C7H10AgClN2O4 (P-1, No. 2)
functional: r2SCAN+rVV10 shifted to the HSE06 gap
refractive index at 589 nm at 30° to the c axis: 1.64
589 nm refractive index along an indicatrix axis inclined at 60° to b: 1.83
refractive index at 589 nm for light polarized at 22° to a: 1.84

SrZnMnSe3 (Cmcm, No. 63)
functional: r2SCAN shifted to the HSE06 gap
n_a(589 nm): 2.61
n (E ∥ b, λ = 589 nm): 2.56
n (E ∥ c, λ = 589 nm): 2.62

Tl3Hg2ZnF9 (P-3m1, No. 164)
functional: r2SCAN shifted to the HSE06 gap
real part of the refractive index at 589 nm with the electric field perpendicular to c: 1.84
n (E ∥ c, λ = 589 nm): 1.85

C14H10F2O4S2 (P-1, No. 2)
functional: r2SCAN+rVV10 shifted to the HSE06 gap
refractive index at 589 nm for light polarized at 33° to a: 1.61
589 nm refractive index along an indicatrix axis inclined at 34° to b: 1.91
refractive index at 589 nm at 19° to the c axis: 2.10

Sr4Ta2O9 (P21/c)
functional: r2SCAN shifted to the HSE06 gap
refractive index n for 589 nm light polarised almost normal to the a–b plane: 1.96
refractive index at 589 nm for light polarized at 3° to a: 1.99
n (E ∥ b, λ = 589 nm): 2.00

MgInIO6 (P-31c, No. 163)
functional: r2SCAN shifted to the HSE06 gap
real part of the refractive index at 589 nm with the electric field perpendicular to c: 1.92
n (E ∥ c, λ = 589 nm): 1.86

SrBiBS4 (P2_1/m, No. 11)
functional: r2SCAN shifted to the HSE06 gap + spin-orbit coupling
refractive index at 589 nm normal to the ab plane: 3.18
n_a(589 nm): 3.42
n (E ∥ b, λ = 589 nm): 3.48

Rb2NaUCl8 (P2/m, No. 10)
functional: r2SCAN+U shifted to the HSE06 gap
n (E ∥ c, λ = 589 nm): 1.66
refractive index at 589 nm normal to the bc plane: 1.67
n (E ∥ b, λ = 589 nm): 1.70

FrRb(O2)2 (C2/m, No. 12)
functional: r2SCAN shifted to the HSE06 gap
n (E ∥ b, λ = 589 nm): 1.72
refractive index at 589 nm at 50° to the c axis: 1.89
refractive index at 589 nm for light polarized at 24° to a: 2.34

C10H5ClO3 (P-1, No. 2)
functional: r2SCAN+rVV10 shifted to the HSE06 gap
589 nm refractive index along an indicatrix axis inclined at 17° to b: 1.55
refractive index at 589 nm for light polarized at 16° to a: 2.06
refractive index at 589 nm at 15° to the c axis: 2.19

Ba2SiP4 (Pnma)
functional: r2SCAN+rVV10 shifted to the HSE06 gap
n_a(589 nm): 3.32
n (E ∥ b, λ = 589 nm): 3.99
n (E ∥ c, λ = 589 nm): 3.38

NaLi2I2Br (Cmc2_1, No. 36)
functional: r2SCAN+rVV10 shifted to the HSE06 gap
n_a(589 nm): 1.75
n (E ∥ b, λ = 589 nm): 1.76
n (E ∥ c, λ = 589 nm): 1.76